{"compound": "LaPtGe3", "space_group": "P2/m", "system": "(100) surface plane, d_slab = 17.0 Å", "method": "HISS", "work function Φ [eV]": 4.2}
{"compound": "HfZrSn", "space_group": "P4/nmm", "system": "(100) surface, 4.1 Å film", "method": "N12", "work function Φ [eV]": 3.5}
{"compound": "NiBiTe", "space_group": "Pmn21", "system": "(100) surface, 11.9 Å film", "method": "r²SCAN", "work function Φ [eV]": 4.6}
{"compound": "MgTaIrZn", "space_group": "F-43m", "system": "(110) surface, 13.3 Å film", "method": "GGA-PBEsol", "work function Φ [eV]": 4.4}
{"compound": "HfNbMnCo", "space_group": "F-43m", "system": "(110) surface plane, d_slab = 8.7 Å", "method": "r2SCAN+rVV10", "work function Φ [eV]": 4.4}
{"compound": "MgRuCoGe", "space_group": "F-43m", "system": "(110) surface, 10.4 Å film", "method": "r2SCAN+rVV10", "work function Φ [eV]": 4.3}
{"compound": "Cr2CoB2", "space_group": "P4/mbm", "system": "(101) surface, 7.8 Å film", "method": "r²SCAN", "work function Φ [eV]": 4.1}
{"compound": "B20 NiSi", "system": "(001) surface plane, d_slab = 8.9 Å", "experiment": "NiSi (Pnma): work function 4.82 eV", "method": "r2SCAN+rVV10", "work function Φ [eV]": 4.9}
{"compound": "ordered Sn0.4Si0.2Ge0.4", "space_group": "C2/m", "system": "(010) surface plane, d_slab = 5.7 Å", "method": "WC", "work function Φ [eV]": 4.2}
{"compound": "MgIrRhAl", "space_group": "F-43m", "system": "(110) surface, 4.3 Å film", "method": "r²SCAN", "work function Φ [eV]": 4.5}
{"compound": "Ba2Pb", "space_group": "Pnma", "system": "(001) surface plane, d_slab = 21.2 Å", "method": "rev-vdW-DF2", "work function Φ [eV]": 2.9}
{"compound": "IrCo4Ni2", "space_group": "R3m", "system": "(11-20) surface plane, d_slab = 5.1 Å", "method": "r²SCAN", "work function Φ [eV]": 4.5}
{"compound": "Mg3In2Ga", "system": "thin film exposing the (010) face, approximately 14 Å in thickness, {110}-oriented in the parent tetragonal frame, lead in place of the outermost gallium", "method": "TM", "work function Φ [eV]": 3.8}
{"compound": "LaCu2SnSb", "system": "(110) film, about 9 Å thick ({100} on the underlying tetragonal axes), with Zn for the outermost Cu", "method": "GGA-PBEsol", "work function Φ [eV]": 3.9}
{"compound": "Hf2Ti2BiSb", "space_group": "I4mm", "system": "(100) surface plane, d_slab = 7.9 Å", "method": "GGA-PBEsol", "work function Φ [eV]": 4.0}
{"compound": "Y2Ni2Sn", "space_group": "Immm", "system": "(010) surface, 5.6 Å film", "method": "v2-sregTM", "work function Φ [eV]": 3.8}